DFT results

When trigonal TlCdAsBr6 in P312 is calculated with r2SCAN+rVV10, the As quadrupolar coupling constant C_Q (absolute value) is 1.46 MHz, the highest zero-field quadrupole resonance frequency of the As nuclei is 0.728 MHz, the Br-site V_zz is -24.8 ×10²¹ V/m², the Br-site field-gradient asymmetry parameter is 1, the Br quadrupolar coupling constant C_Q (absolute value) is 185 MHz and the highest zero-field quadrupole resonance frequency of the Br nuclei is 107 MHz.
When hexagonal Ti2PdP2 in P6_3/mmc is calculated with r²SCAN, the Re ε_r at 633 nm wavelength is 0.40 and the Im(ε) at 633 nm is 18.